Simulation summary

r2SCAN meta-GGA gives La3Pd2CuIn3 (P-62m, hexagonal) an unsigned quadrupole coupling constant (QCC) of Pd of 244 MHz, a position of the highest-frequency peak in the palladium NQR spectrum of 73.2 MHz, a principal EFG component Vzz at the Cu site of -0.45 ×10²¹ V/m², an EFG asymmetry parameter η at the Cu site of 0.00, an unsigned quadrupole coupling constant (QCC) of Cu of 2.39 MHz and a position of the highest-frequency peak in the copper NQR spectrum of 1.20 MHz.

r2SCAN+rVV10 gives C14H16Cl2N2O6 (P-1) an unsigned quadrupole coupling constant (QCC) of Cl of 72.6 MHz and a position of the highest-frequency peak in the chlorine NQR spectrum of 36.4 MHz.

r2SCAN meta-GGA predicts that TiV3S8 (P6_3mc, hexagonal) has an unsigned quadrupole coupling constant (QCC) of V of 3.38 MHz and a position of the highest-frequency peak in the vanadium NQR spectrum of 0.723 MHz.

r2SCAN+rVV10 gives Sn3Sb2As (I4/mmm) an unsigned quadrupole coupling constant (QCC) of As of 21.5 MHz and a position of the highest-frequency peak in the arsenic NQR spectrum of 10.7 MHz.

r2SCAN meta-GGA gives SrIrO3 (R-3c, rhombohedral) an unsigned quadrupole coupling constant (QCC) of O of 8.23 MHz and a position of the highest-frequency peak in the oxygen NQR spectrum of 2.46 MHz.

r2SCAN meta-GGA predicts that MgZrAuIn (Pmmm) has an unsigned quadrupole coupling constant (QCC) of Zr of 12.2 MHz, a position of the highest-frequency peak in the zirconium NQR spectrum of 3.63 MHz, a principal EFG component Vzz at the In site of 16.3 ×10²¹ V/m², an EFG asymmetry parameter η at the In site of 0.62, an unsigned quadrupole coupling constant (QCC) of In of 304 MHz and a position of the highest-frequency peak in the indium NQR spectrum of 49.0 MHz.

r2SCAN meta-GGA predicts that Rb2EuP4O12 (I-4, tetragonal) has an unsigned quadrupole coupling constant (QCC) of Eu of 53.9 MHz, a position of the highest-frequency peak in the europium NQR spectrum of 16.2 MHz, a principal EFG component Vzz at the P site of -8.19 ×10²¹ V/m² and an EFG asymmetry parameter η at the P site of 0.59.

r2SCAN+rVV10 gives TaClF8 (Pcca) an unsigned quadrupole coupling constant (QCC) of Cl of 156 MHz and a position of the highest-frequency peak in the chlorine NQR spectrum of 78.2 MHz.

r2SCAN+U predicts that Na2CaNpBr8 (P2/m, monoclinic) has an unsigned quadrupole coupling constant (QCC) of Ca of 3.79 MHz and a position of the highest-frequency peak in the calcium NQR spectrum of 0.802 MHz.

r2SCAN meta-GGA gives HfTiGe2O8 (I-4m2, tetragonal) an unsigned quadrupole coupling constant (QCC) of Ti of 27.4 MHz and a position of the highest-frequency peak in the titanium NQR spectrum of 5.87 MHz.

r2SCAN+rVV10 gives SrBi2Cu2O4Te2 (I4/mmm, tetragonal) an unsigned quadrupole coupling constant (QCC) of Bi of 268 MHz, a position of the highest-frequency peak in the bismuth NQR spectrum of 44.7 MHz, a principal EFG component Vzz at the Cu site of 1.26 ×10²¹ V/m², an EFG asymmetry parameter η at the Cu site of 0.00, an unsigned quadrupole coupling constant (QCC) of Cu of 6.73 MHz and a position of the highest-frequency peak in the copper NQR spectrum of 3.36 MHz.

r2SCAN+rVV10 predicts that C6H8N2NiO4S (Cmcm) has an unsigned quadrupole coupling constant (QCC) of Ni of 6.36 MHz, a position of the highest-frequency peak in the nickel NQR spectrum of 3.35 MHz, a principal EFG component Vzz at the S site of -0.63 ×10²¹ V/m², an EFG asymmetry parameter η at the S site of 0.59, an unsigned quadrupole coupling constant (QCC) of S of 1.06 MHz and a position of the highest-frequency peak in the sulfur NQR spectrum of 0.561 MHz.

r2SCAN+U predicts that MgAl4VO8 (R3m, rhombohedral) has an unsigned quadrupole coupling constant (QCC) of V of 1.88 MHz and a position of the highest-frequency peak in the vanadium NQR spectrum of 0.403 MHz.

r2SCAN+rVV10 gives K2LaCl5 (Pnma, orthorhombic) an unsigned quadrupole coupling constant (QCC) of La of 32.2 MHz and a position of the highest-frequency peak in the lanthanum NQR spectrum of 6.44 MHz.

r2SCAN meta-GGA predicts that RbNd2CuS4 (Cmcm, orthorhombic) has an unsigned quadrupole coupling constant (QCC) of Cu of 12.1 MHz and a position of the highest-frequency peak in the copper NQR spectrum of 6.43 MHz.

r2SCAN meta-GGA gives Cs3EuSb2O6 (P-3m1, trigonal) an unsigned quadrupole coupling constant (QCC) of O of 5.16 MHz and a position of the highest-frequency peak in the oxygen NQR spectrum of 1.55 MHz.

r2SCAN meta-GGA gives NbVNi (Imma, orthorhombic) an unsigned quadrupole coupling constant (QCC) of V of 2.37 MHz, a position of the highest-frequency peak in the vanadium NQR spectrum of 0.483 MHz, a principal EFG component Vzz at the Ni site of -2.79 ×10²¹ V/m², an EFG asymmetry parameter η at the Ni site of 0.51, an unsigned quadrupole coupling constant (QCC) of Ni of 10.9 MHz and a position of the highest-frequency peak in the nickel NQR spectrum of 5.70 MHz.

r2SCAN+U+rVV10 gives K3Cu2NiBr9 (C2/m, monoclinic) an unsigned quadrupole coupling constant (QCC) of Ni of 31.6 MHz and a position of the highest-frequency peak in the nickel NQR spectrum of 15.8 MHz.

r2SCAN meta-GGA predicts that V8MoCr2 (C2/m) has an unsigned quadrupole coupling constant (QCC) of Cr of 2.91 MHz and a position of the highest-frequency peak in the chromium NQR spectrum of 1.46 MHz.

r2SCAN meta-GGA gives Y2NiGaGe5 (Amm2, orthorhombic) an unsigned quadrupole coupling constant (QCC) of Ga of 42.8 MHz and a position of the highest-frequency peak in the gallium NQR spectrum of 22.9 MHz.

r2SCAN meta-GGA predicts that HfZrCu2Ge4 (P4mm, tetragonal) has an unsigned quadrupole coupling constant (QCC) of Zr of 0.793 MHz, a position of the highest-frequency peak in the zirconium NQR spectrum of 0.238 MHz, a principal EFG component Vzz at the Cu site of 1.08 ×10²¹ V/m², an EFG asymmetry parameter η at the Cu site of 0.06, an unsigned quadrupole coupling constant (QCC) of Cu of 5.72 MHz and a position of the highest-frequency peak in the copper NQR spectrum of 2.86 MHz.

r2SCAN meta-GGA gives Zr2PdCu2 (P4/mbm, tetragonal) an unsigned quadrupole coupling constant (QCC) of Pd of 151 MHz, a position of the highest-frequency peak in the palladium NQR spectrum of 45.4 MHz, a principal EFG component Vzz at the Cu site of 3.68 ×10²¹ V/m², an EFG asymmetry parameter η at the Cu site of 0.18, an unsigned quadrupole coupling constant (QCC) of Cu of 19.6 MHz and a position of the highest-frequency peak in the copper NQR spectrum of 9.83 MHz.

r2SCAN+rVV10 gives Rb2ZrIBr5 (I4mm, tetragonal) an unsigned quadrupole coupling constant (QCC) of Zr of 10.6 MHz, a position of the highest-frequency peak in the zirconium NQR spectrum of 3.19 MHz, a principal EFG component Vzz at the I site of 18.8 ×10²¹ V/m², an EFG asymmetry parameter η at the I site of 0.00, an unsigned quadrupole coupling constant (QCC) of I of 312 MHz and a position of the highest-frequency peak in the iodine NQR spectrum of 93.6 MHz.

r2SCAN+U gives NaNiAlF6 (P42nm) an unsigned quadrupole coupling constant (QCC) of Ni of 2.58 MHz, a position of the highest-frequency peak in the nickel NQR spectrum of 1.34 MHz, a principal EFG component Vzz at the Al site of -0.28 ×10²¹ V/m², an EFG asymmetry parameter η at the Al site of 0.78, an unsigned quadrupole coupling constant (QCC) of Al of 1.00 MHz and a position of the highest-frequency peak in the aluminum NQR spectrum of 0.275 MHz.